Calculated properties

formula, symmetry, case, method, remark, result
amorphous indium-gallium oxide (2:1 In:Ga), -, "O atom (neighbours In at 2.09 Å (which has 3 O), In at 2.12 Å (6 O), In at 2.14 Å (5 O); 2.69 Å from the defect) at an O vacancy (charge +1; the missing O was bonded to 3 In; nearest metals In at 1.9 Å, In at 2.1 Å, In at 2.3 Å, In at 3.4 Å and In at 3.4 Å)", r²SCAN, not checked against measurements; a learned potential made the glass; this form is never the stable one in HSE06, isotropic hyperfine interaction constant of the ¹⁷O nucleus -55.0 MHz; ¹⁷O hyperfine coupling Axx (smallest-magnitude principal value) -46.0 MHz; intermediate-magnitude principal component of the oxygen-17 hyperfine interaction -46.4 MHz; oxygen-17 principal hyperfine parameter A of largest magnitude -72.6 MHz
Re₃N, No. 187, "single-crystalline, specularity parameter p = 0, average over crystal orientations", PBEsol + a Boltzmann size-effect model, not checked against measurements; its bulk resistivity comes from a calculation that missed its lab check, square-wire resistivity at 295 K and 5 nm linewidth 31.6 uOhm cm; square-wire resistivity at 295 K and 10 nm linewidth 22.3 uOhm cm; square-wire resistivity at 295 K and 20 nm linewidth 17.7 uOhm cm; square-wire resistivity at 295 K and 50 nm linewidth 15.1 uOhm cm
amorphous InGaZnO₄ (a-InGaZnO₄), -, "Zn atom (bonded to 4 O; 3.27 Å from the defect) at an O vacancy (charge 0; the missing O was bonded to 1 Ga and 2 Zn; nearest metals Zn at 1.6 Å, Ga at 1.7 Å, Zn at 1.8 Å, Zn at 2.7 Å and Zn at 3.3 Å)", HSE06 on r²SCAN geometries, such values missed their lab check; a learned potential made the glass, ⁶⁷Zn quadrupolar coupling constant C_Q -14.2 MHz
polar-oriented GaN with SiO₂ overlayers, -, N atom (bonded to 1 H at 1.00 Å and 3 Ga at 1.95 to 1.96 Å; bonded to the added H; 6.2 Å into the GaN from the interface at the N face (000-1) of GaN) at interstitial H (charge +1; 5.2 Å into the GaN from the interface at the N face (000-1) of GaN) in a stack, HSE, one small model of the interface, "nitrogen partial atomic charge (IAO scheme, ground state) -0.79 e"